Within r2SCAN+rVV10, the band of the Si-N stretch of NH2 bonded to Si (3 modes per cell) on β-Si3N4(10-10) with NH2 and NH coverages of 4.5 and 4.5 nm⁻² (simulation cell of 1.3 nm²) (remark: such values missed their lab check in r2SCAN+rVV10) is found to have an intensity-weighted mean harmonic frequency of 866 1/cm and a harmonic frequency ω of the deuterated analog (D for H) of 835 1/cm.

The band of the rock of CH3 bonded to C (mixed with the rock of CH2 bonded to C and N; the lower in wavenumber of 2 such; 2 modes per cell) at the reacting site after the step Hf(NEtMe)4 → Hf(NEtMe)3* + NEtMe* on fully dehydroxylated α-quartz SiO2(0001) (siloxane-terminated) (simulation cell of 1.4 nm²) was studied in r2SCAN+rVV10 (remark: such values missed their lab check in r2SCAN+rVV10; the product may have lower forms), where its intensity-weighted mean harmonic frequency equals 795 1/cm and its harmonic frequency ω of the deuterated analog (D for H) equals 588 1/cm.

The band of the scissor of NH2 bonded to two Hf (3 modes per cell) at the reacting site before the step N-H* + HfCl4 → N-HfCl3* + HCl on aminated monoclinic HfO2(001), with 3.8 bridging NH2 and 3.8 bridging OH per nm² (1.1 nm² cell) was studied in DFT (PBEsol) (remark: such values missed their lab check in r2SCAN+rVV10), where its intensity-weighted mean harmonic frequency equals 1488 1/cm.

Within rev-vdW-DF2, the band of the Si-H stretch of SiH bonded to three Si (2 modes per cell) beside the reacting site before the step SiH2Cl2(g) → SiHCl2* + H* (at two neighbouring top atoms (bare Si and bare Si)) on otherwise H-covered Si(111) (1.2 nm² cell) is found to have an intensity-weighted mean harmonic frequency of 2072 1/cm.

A loss peak (mostly the O-H stretch of OH bonded to Al; the lower in wavenumber of 2 such) in the infrared difference spectrum (after less before, reacting groups only, field normal to the surface, 20 cm-1 line width) of the step O-H* + HfCl4 → O-HfCl3* + HCl on amorphous Al2O3 surface with 7.2 OH groups per nm² (simulation cell of 1.1 nm²) was studied in r2SCAN+rVV10 (remark: such values missed their lab check in r2SCAN+rVV10; one small patch, and a learned potential made the glass; other bonds also changed, which the equation doesn't show; the product may have lower forms), where its band position (harmonic approximation) equals 3851 1/cm.